DFT results

HSE06 predicts that the (010) surface of monoclinic V<sub>2</sub>IrTe<sub>6</sub> (C2/m) (4.0-Å-thick slab) has a density of states within about 0.2 eV of the Fermi energy of 0.290 states/eV per atom, a spin polarization ratio near the Fermi energy of 38.77 % and a largest on-site spin moment of 1.828 μB.